DFT results

## Ag1 In12 Mg3 [#123]
r2SCAN meta-GGA results
mean Bader atomic volume of magnesium: 8.5 Å^3
mean Bader atomic volume of silver: 22.1 Å^3
mean Bader atomic volume of indium: 28.1 Å^3

## Bi1 Rh2 Sn1 [#187]
r2SCAN meta-GGA results
mean Bader atomic volume of rhodium: 19.1 Å^3
mean Bader atomic volume of tin: 19.4 Å^3
mean Bader atomic volume of bismuth: 22.3 Å^3

## PaCo6Si4 [P-6m2]
r2SCAN meta-GGA results
mean Bader atomic volume of protactinium: 18.2 Å^3
mean Bader atomic volume of cobalt: 11.7 Å^3
mean Bader atomic volume of silicon: 11.4 Å^3

## Nb2 Pt3 [#71]
r2SCAN meta-GGA results
mean Bader atomic volume of niobium: 12.8 Å^3
mean Bader atomic volume of platinum: 18.2 Å^3

## Br1 Cl4 Na1 Pa1 [#12]
r²SCAN+rVV10 results
mean Bader atomic volume of sodium: 9.9 Å^3
mean Bader atomic volume of protactinium: 20.4 Å^3
mean Bader atomic volume of bromine: 38.3 Å^3
mean Bader atomic volume of chlorine: 36.5 Å^3

## ordered CsNpSe0.5S1.5 [#156]
r²SCAN+rVV10 results
mean Bader atomic volume of cesium: 36.7 Å^3
mean Bader atomic volume of neptunium: 21.8 Å^3
mean Bader atomic volume of selenium: 35.8 Å^3
mean Bader atomic volume of sulfur: 32.2 Å^3

## Be1 Ce2 Ni3 Si4 [#115]
r2SCAN meta-GGA results
mean Bader atomic volume of cerium: 18.5 Å^3
mean Bader atomic volume of nickel: 14.4 Å^3
mean Bader atomic volume of beryllium: 3.4 Å^3
mean Bader atomic volume of silicon: 16.7 Å^3

## potassium tetrathiovanadate [#62]
r²SCAN+rVV10 results
mean Bader atomic volume of potassium: 21.3 Å^3
mean Bader atomic volume of vanadium: 9.6 Å^3
mean Bader atomic volume of sulfur: 35.4 Å^3